Computed values

According to DFT (LDA), Ge6SeS5 (Cm) (remark: doubtful: it includes the strain energy of another functional's geometry) has an alloy formation enthalpy from the R-3m parent compounds GeSe and GeS of 0.865 meV/atom.
At the ωB97X level, Ge3Se2S (P-1) (remark: doubtful: it includes the strain energy of another functional's geometry) shows an alloy formation enthalpy from the R-3m parent compounds GeSe and GeS of 0.960 meV/atom.